clean anatase-TiO2(101) slab, surface Ti atom (bonded to 5 O and H; 0.8 Å below the adsorbate-free surface's top heavy atom) beside intact adsorbed SiH3(NiPr2), coverage 0.86 × 10¹⁴ cm⁻² by r2SCAN on r2SCAN+rVV10 geometries → Bader charge of Ti (ground state) 2.26 e